Computed values

Compound  Space group  Functional  Spin wave stiffness [meV Å²]  Exchange stiffness [pJ/m]
PtCd₂K₃O₆  C2/m  r2SCAN  375  0.87
Al₂Ir₂NiCrV₂  P4̄m2  r2SCAN  2620  11
Ru₆V₅Ti  Immm  r2SCAN  1310  12
Ga₂PdRh₄Sc  P4/mmm  r2SCAN  738  3.1
cubic Laves phase Co₂Zr  -  r2SCAN  196  3.8
LiMgPtO4  Imma  r2SCAN  307  1.6
NiO₂Cl  P1̄  r2SCAN  176  1.2
RuAlInO₆  P3̄1c  r2SCAN  266  2.2
ZnPdCoTi  P4mm  r2SCAN  1040  7.8
RuBiYO₆  P3̄1c  r2SCAN  338  2.4
FeTiSi  Pnma  r2SCAN  534  11
InBaTeO₆  P312  r2SCAN  509  1.4
RuCo₃Hf₂  R3̄m  r2SCAN  538  10
NbNiZn2  I4/mmm  r2SCAN  555  2.7
NiMnZr  Imma  r2SCAN  660  16
SnRhNiTi  I4̄m2  r2SCAN  738  5.1